Calculated properties

rev-vdW-DF2 on r2SCAN+rVV10 geometries predicts that Na adatom on free-standing single-layer 1T-PtSe2 with a V_Pt monovacancy (remark: the same calculation in r2SCAN+rVV10 missed its lab check; a much deeper state that heals the lattice may be missing) has an E_bind at the most favourable binding site, free-atom reference, positive when bound of 2.22 eV and an energy relative to an adatom on the pristine sheet at its deepest site of -0.72 eV.

HSE06 gives an oxygen–aluminum divacancy in corundum (Al2O3) (in its lowest form at each charge) (remark: not checked against measurements) a charge-state transition level (+1/0) referenced to the VBM of 1.23 eV, a shift per unit pressure of the (+1/0) defect level measured from the valence band edge, ET − EV of -4 meV/GPa and a pressure dependence of the (+1/0) level depth below EC, d(EC − ET)/dP of 55 meV/GPa.

r2SCAN gives interstitial H near the interface of HfO2/SiO2 on Si(110) (0.1 Å into the amorphous SiO2 from interface 3, the second interface of SiO2 with HfO2, bonded to 1 O at charge +1, bonded to 2 Hf at charge -1) (remark: one site in one model; the same calculation in HSE06 missed its lab check) a defect level (+1/-1) above EV of silicon of 0.74 eV.

r2SCAN-D4//ωB97X-D3(BJ) gives the vapor-phase conversion of TiI4 and Zn(C2H5)2 into Ti(C2H5)I3 and Zn(C2H5)I by exchange of ligands (remark: not checked against measurements; part of the path wasn't followed, so the barrier may be higher) an activation enthalpy ΔH‡ at 298 K for the singlet pathway from isolated reactants of -1.9 kJ mol⁻¹.